Q: What does DFT-PBEsol give for K3NbO2S2 [Fmm2]?
A: The hole effective mass (harmonic mean over directions) is 1.837 m_0, the Voigt–Reuss–Hill shear modulus is 8.77 GPa, the polycrystalline Young's modulus (Hill) is 22.30 GPa, the Poisson's ratio (Voigt–Reuss–Hill average) is 0.271, the longitudinal wave velocity of the polycrystalline aggregate is 3.408 km/s and the polycrystalline shear wave velocity is 1.911 km/s.

Q: What does DFT-r2SCAN give for the (100) surface of ZrTiPd [I4mm] (7.9 Å film)?
A: The mean density of states in a window of roughly ±0.2 eV centred on EF is 0.889 states/eV per atom.

Q: What does HSEsol give for a LaAgCu(110) slab [C2/m] (7.7 Å film)?
A: The mean density of states in a window of roughly ±0.2 eV centred on EF is 0.583 states/eV per atom.

Task: estimate the BEEF-vdW result for Pb substituting for Ag in SrMg9Ag2 [P6/mmm] (1 in 12).
Answer: mean density of states in a window of roughly ±0.4 eV centred on EF 0.394 states/eV per atom